[GGA-PBEsol] Sc2AgCuCl8 in P-4, +4.5% biaxial strain in the (110) plane, other dimensions held (remark: doubtful): hole conductivity effective mass (directional harmonic mean) = 7.468 m_e
[GGA-PBE] GeSi₄C₅ in Cm, No. 8: E_f = -0.14 eV atom⁻¹
[GGA-PBEsol] silver metasilicate in P2₁/m, No. 11, with the lattice vectors of Ag₂CO₃: wavenumber of the lowest-lying optical phonon at the Brillouin zone centre (negative if imaginary) = 36.65 cm^-1
[GGA-PBE] MoS2, sheet, -0.8% uniaxial strain in its plane, at right angles to a shortest lattice vector: average distance from each atom to its closest neighbor = 2.406 Å, thickness between the outermost atoms = 3.134 Å, distance from molybdenum to the closest atom in its first coordination shell = 2.406 Å, maximum first-shell bond length around molybdenum = 2.413 Å, transverse in-plane strain ε_trans = 0.200 %
[SCAN] MgZn₂SeTe₂ in Cm, No. 8 (remark: doubtful: it includes the strain energy of another functional's geometry): E_f = -0.72 eV atom⁻¹
[MACE-MPA-0 (machine-learned potential)] Ba₃SrTaNbO₉ in P3m1, No. 156: E_f = -3.06 eV atom⁻¹
[GGA-PBEsol] Ge₃C in P3m1, No. 156: wavenumber of the lowest-lying optical phonon at the Brillouin zone centre (negative if imaginary) = 61.93 cm^-1
[DFT-LDA] GeYGa₃Te₇ in P3m1, No. 156: near-Fermi-level density of states (DOS, window half-width ≈ 0.4 eV) = 0.378 states/eV per atom
[PET-OMat-S (machine-learned potential)] VTaO₄ in P4̄m2, No. 115 (remark: without LO-TO splitting): ω_max(Γ) = 679 cm^-1
[HSE] germanium selenide, 2D sheet: calculated E_gap = 1.26 eV
[GGA-PBEsol] NaFeNb₂O₆ in P4/mmm, No. 123, at p = 10 GPa: magnetic moment per atom = 0.33 μB per atom
[HSE06@PBE] lithium bismuthate in R3̄, No. 148, with the lattice vectors of LiNbO₃: calculated E_gap = 2.83 eV; vs experiment: unstrained LiBiO3 (Pccn): optical gap = 1.63 eV (diffuse reflectance)